compound, symmetry, case, method, remark, cell spin magnetic moment [Bohr magnetons]
PtCs2C2, "P-3m1, No. 164", "Au substitutional on Pt, site fraction 1/6", LAK, doubtful, 0.993